Calculations on an O atom (bonded to 2 In and 1 Ga; to 2 In and 2 Ga without the defect; 3.01 Å from the defect) at interstitial H (charge -1; as a hydroxyl; nearest metals Ga at 2.3 Å, Ga at 2.4 Å, Ga at 3.0 Å, Ga at 3.0 Å and Ga at 3.1 Å) in reduced-density amorphous InGaZnO4 (ρ = 5.53 g cm⁻³) with DFT (r2SCAN) (remark: not checked against measurements; a learned potential made the glass; metals trap two of the electrons, and in HSE06 such forms are almost never as stable as charge +1; includes a lasting rearrangement of the glass; without the cell's charged background, about 0.2 eV higher per unit of positive charge; with the core hole its sign may differ) yield an initial-state chemical shift of the O 1s binding energy from its mean in the defect-free film of 0.40 eV and a change in the atom's initial-state O 1s binding energy on introducing the defect of 0.16 eV.